Crystal, Symmetry, System, Functional, Remark, Result
oxygen interstitial in an ruthenium(0001)/amorphous Al2O3/ruthenium(0001) stack, -, "1.4 Å from the terminating plane of the electrode at interface 2, density per area 10.5×10¹³ cm⁻²", HSE06, one site in one model; run without spin; only its sign was checked against measurements, "ΔΦB,n (> 0 when the effective work function increases) -0.05 eV"
H2O adsorbed on bare In0.5Ga0.5As(110), -, "coverage 0.69 per nm², intact", r2SCAN+rVV10, the alloy is an ordered stand-in, "q_ads (Bader, net) 0.00 e; E_vac(after adsorption) − E_vac(before adsorption) -0.10 eV"
CdTe, "F-43m, cubic", "(111)[11-2] shear loading, all other σij = 0", RPBE, -, Cauchy shear stress τ under 42% shear deformation 2.07 GPa; Cauchy shear stress τ under 45.5% shear deformation 2.15 GPa; Cauchy shear stress τ under 49% shear deformation 2.23 GPa; Cauchy shear stress τ under 52.5% shear deformation 2.31 GPa; Cauchy shear stress τ under 56% shear deformation 2.33 GPa; Cauchy shear stress τ under 57.8% shear deformation 2.31 GPa
InGaZnO4, "P2/m, monoclinic", "Si_Ga-Zn_Ga complex, Ga and Zn ordered in rows, charge 0, C1 symmetry, atom: the defect's Si, with 4 O as neighbours", r2SCAN, -, single-atom spring constant k_max along the stiffest direction with all other atoms clamped 46.6 eV/Å²; middle eigenvalue of the on-site force-constant matrix with all other atoms held fixed 41.1 eV/Å²; self-force constant along the softest principal axis with the rest of the lattice frozen 29.5 eV/Å²
a free-standing (001) film of 6 cation layers cut from monoclinic (P21/c) HfO2, -, with 2 HCl taken up on each face per 26 Å² cell, r2SCAN+rVV10, not checked against measurements; sensitive to the arrangement of H, absolute value of the vacuum-level discontinuity across the film 0.00 eV; IP − IP_bare (each from the bulk valence band edge and averaged over both faces) 1.17 eV
"transition state 2 of the aqueous-phase Al(OH)2(H2O)-NHAl(OH)2(H2O) + H2SO4 reaction (Al–N scission, cluster model of AlN)", -, "3 further explicit waters, etchant at 1 mol/L, its parts already together, a path on which the metal first binds the new group; at this point: Al-N breaks", ωB97M-V/SMD//B3LYP-D4, -, Al-N Wiberg bond order (bond to the leaving group) 0.07; net atomic charge of the aluminum centre from intrinsic atomic orbitals 1.54 e; IAO atomic charge on the departing N atom -1.09 e
gaseous CuCp(CO), -, name: carbonyl(cyclopentadienyl)copper, ωB97M-V//ωB97X-D3(BJ), the ion is at best metastable, C 2p character of the added electron's orbital in the geometry-optimised anion 62 %; O 2p character of the added electron's orbital in the geometry-optimised anion 22 %; Cu 4s character of the added electron's orbital in the geometry-optimised anion 4 %; proportion of the added electron's orbital lying outside the occupied shells of the free atoms at the optimized anion geometry 7 %; root-mean-square radius of the excess electron's orbital at the optimized anion geometry 1.9 Å
amorphous gallium zinc oxide with an atomic Ga:Zn ratio of 1:1, -, "O atom (bonded to 2 Ga and 2 Zn; to 2 Ga and 1 Zn without the defect; 2.96 Å from the defect) at an O vacancy (charge 0; the missing O was bonded to 2 Ga and 1 Zn; nearest metals Ga at 1.4 Å, Zn at 1.8 Å, Ga at 2.1 Å, Ga at 3.3 Å and Zn at 3.3 Å)", r2SCAN, not checked against measurements; a learned potential made the glass; with the core hole its sign may differ, initial-state O 1s core-level binding energy shift relative to the O average in the defect-free film 0.30 eV; initial-state O 1s core-level binding energy shift relative to the same atom in the defect-free structure -0.25 eV
isolated neutral Xe–Cs atom pair, -, "pair potential normalized to the Coulomb repulsion of the bare nuclei, lowest electronic state obtained", scalar-relativistic r2SCAN, not checked against measurements, V(r)/[Z₁Z₂e²/(4πε₀r)] at a separation of 0.35 Å 0.0859; V(r)/[Z₁Z₂e²/(4πε₀r)] at a separation of 0.4 Å 0.0683; V(r)/[Z₁Z₂e²/(4πε₀r)] at a separation of 0.45 Å 0.0551; V(r)/[Z₁Z₂e²/(4πε₀r)] at a separation of 0.5 Å 0.0448; V(r)/[Z₁Z₂e²/(4πε₀r)] at a separation of 0.6 Å 0.0297; V(r)/[Z₁Z₂e²/(4πε₀r)] at a separation of 0.7 Å 0.0211
clean NiAl(110), -, "Hf atom (bonded to 4 Cl, and to Ni of the surface) of intact adsorbed HfCl4, at a coverage of 1.08/nm²", RPBE ΔSCF on r2SCAN+rVV10 geometries, not checked against measurements; less sure for a transition metal in a compound, Hf 4f7/2 BE shift from Hf with 4 bonded Cl neighbors in HfCl4 vapor (WF of the adsorbate-free surface added) -3.45 eV
gas-phase reaction Co(iPr-fmd)3 → Co(iPr-fmd)2 + iPr-fmd, -, "iPr-fmd: N,N'-diisopropylformamidinato", r2SCAN-D4//PBE0-D3(BJ), not checked against measurements; the functionals disagree widely, bond dissociation enthalpy at 298 K 199.9 kJ mol⁻¹
interstitial F in amorphous In-Ga-Zn oxide (In:Ga:Zn = 2:1:2), -, "at a site where it rests at charge -1 as a fluoride ion, with F bonded to Zn at 2.07 Å, In at 2.12 Å, In at 2.48 Å, Fermi level at the conduction band minimum, against ½F2", DD-PBE0, a learned potential made the glass; not checked against measurements; one site in one model, E^f (q = -1) -3.36 eV
the gas-phase dissociative ionization e⁻ + SH(NEt2) → SH⁺ + NEt2 + 2 e⁻, -, -, ωB97M-V//ωB97X-D3(BJ), not checked against measurements, reaction threshold energy from thermochemistry at 0 K 12.89 eV
aqueous cleavage of the Si-O bond of Si(CH3)3-OSi(OH)3 (a cluster model of a silylated oxide or low-k film) by NH3, -, "3 more waters included explicitly, 1 mol dm⁻³ etchant, proceeds directly with no adduct", LC-ωPBE-D3(BJ)/SMD//B3LYP-D4, this method missed its lab check, "overall free-energy barrier ΔG‡ (25 °C, largest climb from the reactants or any earlier minimum) 108.6 kJ mol⁻¹; log10 of the pseudo-first-order Eyring rate constant per bond in s⁻¹ at 25 °C and 1 mol/L etchant -6.2"
sinoite (Si2N2O), -, "N_O-V_O complex, charge state -1", r2SCAN, such values missed their lab check, "O 1s initial-state CLS (binding-energy scale, perfect-crystal reference) of one atom at a distance of 3.9 Å from the defect centre -0.65 eV"
hydrolytic cleavage of the silicon–carbon bond of the low-k organosilicate model compound Si(CH3)2(OH)-CH3 by H3O⁺ in aqueous acid, -, "3 additional explicit H₂O, etchant at 1 mol L⁻¹, alternative pathway (direct, no adduct) rather than the lowest found", PBE0-D3(BJ)/SMD//B3LYP-D4, "this method missed its lab check; probably too high, as the hydronium must stay beside the bond", "overall free-energy barrier ΔG‡ (25 °C, largest climb from the reactants or any earlier minimum) 155.6 kJ mol⁻¹"